otherwise Cl-passivated Ge(001)-2×1 surface, reaction C2H2(g) → C2H2* (addition to dangling bonds; one C atom bonds to each site) at the two atoms of one dimer (bare Ge and bare Ge), lateral cell area of 2.56 nm² | r²SCAN+rVV10 | newly formed C-Ge bond length in the product (shorter of two): 1.97 angstrom | r(C-Ge) of the longer of the two newly formed bonds in the final state: 1.97 angstrom